Calculated properties

At the HSE06 + spin-orbit coupling level, hole transport in Ca2Hf7O16 (R-3, no. 148) shows a Seebeck coefficient α for a doping density of 1e+18/cm³ at 600 K of 730 uV/K, a Seebeck coefficient α for a doping density of 1e+19/cm³ at 600 K of 532 uV/K, a Seebeck coefficient α for a doping density of 1e+20/cm³ at 600 K of 334 uV/K and a Seebeck coefficient α for a doping density of 1e+21/cm³ at 600 K of 139 uV/K. At the HSE06 + spin-orbit coupling level, electrons in Ga5As3S3 (Pmm2) shows a Seebeck coefficient α for a doping density of 1e+18/cm³ at 900 K of -476 uV/K, a Seebeck coefficient α for a doping density of 1e+19/cm³ at 900 K of -289 uV/K and a Seebeck coefficient α for a doping density of 1e+20/cm³ at 900 K of -145 uV/K.